{"compound": "Mn4Ni7Ga4", "space_group": "P-43m", "method": "r2SCAN meta-GGA", "density ρ [g cm⁻³]": 8.03, "energy relative to competing phases [meV/atom]": 39, "cohesive energy Ec [eV/atom]": 4.14, "N(EF) [per eV per atom]": 0.58}